crystal & symmetry & system & functional & remark & result & measured \\
\hline
CuNiO₂ & I4₁/amd, tetragonal & - & UppASD on a fit to orders in HSE06 & - & Néel temperature used in the spin-dynamics simulation 610 K; frequency at the top of the magnon spectrum at 300 K 51.4 THz; linewidth of the highest-frequency magnons at 300 K 3.4 THz & - \\
La₂ReO₅ & P4/m, tetragonal & spin-restricted & DFT-r2SCAN & - & heat of formation -3.00 eV per atom & - \\
LaNbF₇ & P2₁/c, monoclinic & - & r²SCAN+rVV10 & - & volume per atom 12.3 Å³/atom & - \\
Fe₃GaRh₂O₉ & P6₃/mcm, hexagonal & - & r²SCAN+U & - & volume per atom 10.7 Å³/atom & - \\
nickel disulphide & Pnnm, orthorhombic & double counting: fixed, kelvin: 600 & PBEsol+DMFT at 600 K with a fixed double counting, paramagnetic & - & maximum persistent local magnetic moment along one axis in the paramagnetic state (DMFT) 0.50 Bohr magnetons; largest DMFT instantaneous on-site magnetic moment (z component) 1.13 Bohr magnetons & - \\
Mn₂NiAu & I4/mmm, tetragonal & - & DFT-r2SCAN & - & net spin moment 0.00 μB/atom & - \\
Ag₄WO₅ & P42₁2, tetragonal & - & DFT-HSE06 & - & volume per atom 15.6 Å³/atom & - \\
V₃Mn₂C₄ & P3̄m1, trigonal & (011̄2) slab & DFT-r2SCAN & - & surface energy 1.75 J m-2 & - \\
V5Ru2Pt3 & C2/m & - & DFT-r2SCAN & - & calculated Eg 0.00 eV & - \\
RaSnWO₆ & P1̄, triclinic & - & DFT-r2SCAN & - & net spin moment 0.00 μB/atom & - \\
Ag2Cu2O2(SeO3) & P21/m & - & r²SCAN+rVV10 & - & net spin moment 0.00 μB/atom & - \\
calcium diiodide & Pbcn, orthorhombic & - & DFT-r2SCAN & - & heat of formation -1.83 eV per atom & CaI2 (CdI2 type, P-3m1): formation enthalpy = -537 kJ/mol, or -1.86 eV/atom \\
FeCo₂RhPd₂ & Amm2, orthorhombic & - & DFT-r2SCAN & - & calculated Eg 0.00 eV & - \\
KPb₄B₃N₆ & Im3̄m, cubic & (310) slab & DFT-r2SCAN & perhaps lowered by a distortion & surface energy 0.21 J m-2 & - \\
Co₂AlGe & P6̄m2, hexagonal & - & DFT-r2SCAN & - & net spin moment 0.00 μB/atom & - \\
AgPtAuO2 & P3m1 & - & DFT-r2SCAN & - & volume per atom 14.9 Å³/atom & - \\